Simulation summary

model 4 of the polar SiO2/4H-SiC interfaces, regular C-C bond (charge +2; 1.2 Å into the 4H-SiC from the interface at the Si face (0001) of 4H-SiC; nearest its centre are C at 0.8 Å, C at 0.8 Å and C at 2.0 Å) in a stack; PBEsol on HSE06 geometries (remark: atoms' shifts narrowly missed their lab check; one small model of the interface; a bond of the stack has broken); defect-induced C 1s core-level binding energy shift (initial-state approximation, single atom at 0.8 Å from the defect centre, lower-valued of 2 groups there) 1.53 eV; defect-induced C 1s core-level binding energy shift (initial-state approximation, single atom at 0.8 Å from the defect centre, higher-valued of 2 groups there) 2.30 eV; mean initial-state C 1s core-electron binding energy shift (ΔCEBE) induced by the defect on 2 atoms lying 2.0 Å from its centre 1.33 eV; initial-state contribution to the defect-induced Si 2p binding-energy shift of an atom 2.3 Å from the defect's center 1.14 eV; initial-state contribution to the defect-induced Si 2p binding-energy shift of an atom 2.4 Å from the defect's center 1.61 eV; initial-state contribution to the defect-induced Si 2p binding-energy shift of an atom 2.5 Å from the defect's center 0.98 eV